Simulation summary

1. ordered Ge$_{4.5}$Si$_{12.5}$P in No. 8, well-separated dopants: DFT-r2SCAN shortest P–P distance 4.546 angstrom